Simulation summary

orthorhombic AgMgIn2Te4 (space group Fmm2) by r2SCAN+rVV10 → CIELAB lightness 58, a* value 1, b* -2, CIELAB chroma C* 2
cubic SrGaF6 (space group Fm-3m) by r2SCAN → CIELAB lightness 17, a* value -18, b* 2, CIELAB chroma C* 18
orthorhombic SrCaGe2 (space group Pmc2_1) by r2SCAN → CIELAB lightness 73, a* value -7, b* 4, CIELAB chroma C* 8
MgAg2Au (space group I-4m2) by r2SCAN → CIELAB lightness 92, a* value 6, b* 14, CIELAB chroma C* 16
tetragonal DyCo2Si2 (space group I4/mmm) by r2SCAN → CIELAB lightness 71, a* value 5, b* 2, CIELAB chroma C* 6
La2GaAl (space group P4/mmm) by r2SCAN → CIELAB lightness 82, a* value -3, b* -4, CIELAB chroma C* 5
Ti2SeS3 (space group Pm) by r2SCAN+rVV10 → CIELAB lightness 71, a* value 0.00, b* 21, CIELAB chroma C* 21
tetragonal Zr3Ge2 (space group P4/mbm) by r2SCAN → CIELAB lightness 75, a* value -1, b* 4, CIELAB chroma C* 4
monoclinic Pd8ZnIn2 (space group C2/m) by r2SCAN → CIELAB lightness 81, a* value 1, b* 4, CIELAB chroma C* 4
orthorhombic Sc3AlC3 (space group Pmma) by r2SCAN → CIELAB lightness 69, a* value 4, b* 3, CIELAB chroma C* 6
cubic Sm3Rh4Sn13 (space group Pm-3n) by r2SCAN → CIELAB lightness 81, a* value 0.00, b* -2, CIELAB chroma C* 2
tetragonal Mo2Pt (space group I4_1/amd) by r2SCAN → CIELAB lightness 84, a* value 2, b* 2, CIELAB chroma C* 2